Computed values

According to DD-PBE0 on HSE06 geometries, Sn_Zn-V_Zn in wurtzite ZnO (charge +2, spin 1, about Cs symmetry, nucleus: Zn with 4 O at 1.94 to 2.00 Å, 2.0 Å from the atom with the most spin, mean of 2 alike) has a ⁶⁷Zn quadrupolar coupling constant C_Q of 16.8 MHz and an atomic spin population (Voronoi partitioning) of 0.007 electrons.

According to r2SCAN on HSE06 geometries, Si_Ga-Zn_Ga in monoclinic InGaZnO4 (P2/m) (Ga and Zn ordered in rows, charge +1, spin 1/2, about C1 symmetry, nucleus: Zn with 4 O at 1.94 to 1.99 Å, 2.5 Å from the atom with the most spin) has a ⁶⁷Zn quadrupolar coupling constant C_Q of -7.44 MHz and an atomic spin population (Voronoi partitioning) of 0.028 electrons.

According to HSE06 hybrid DFT, Zn_Si-Cu_i in Si-I (charge 0, spin 1/2, about Cs symmetry, nucleus: Zn with 4 Si at 2.27 to 2.55 Å and 1 Cu at 2.32 Å, part of the defect, 2.55 Å from the atom with the most spin) (remark: the sign means little, as η is near 1) has a ⁶⁷Zn quadrupolar coupling constant C_Q of -36.7 MHz and a η of 0.91.

According to HSE06 hybrid DFT, Zn_Si in sinoite (Si2N2O) (charge +1, spin 3/2, about C1 symmetry, nucleus: Zn with 1 O at 1.81 Å and 3 N at 1.92 to 1.97 Å, part of the defect, 1.97 Å from the atom with the most spin) (remark: not fully relaxed) has a ⁶⁷Zn quadrupolar coupling constant C_Q of -20.0 MHz, a η of 0.50, an atomic spin population (Voronoi partitioning) of 0.043 electrons, a N_s↑ − N_s↓ in the atom's PAW sphere of -0.014 electrons, a spin-up minus spin-down p occupation in the atom's PAW sphere of -0.022 electrons and a d-projected spin magnetization within the atom's PAW sphere of 0.076 electrons.